First-principles data

We ran B3LYP-D4/C-PCM on the first intermediate species in the mechanism by which HF2⁻ splits the Si–O linkage of Si(OH)2F–OSiH3 (a molecular cluster model of SiO2) in water (6 further explicit waters, etchant at 1 mol/L, associative path; at this point: adduct) and found that its Si–O distance to the leaving group is 1.662 angstrom.

When an intermediate of the gas-phase ligand exchange Hf(CH3O)4 + SiH3N(CH3)2 → Hf(N(CH3)2)(CH3O)3 + SiH3OCH3 (in the singlet state, with the new bonds and those yet to be cleaved) is calculated with ωB97X-D3(BJ), the Si–O distance (bond formed in the reaction) is 2.12 angstrom and the silicon-oxygen bond order from Mayer analysis for the bond that the reaction forms is 0.35.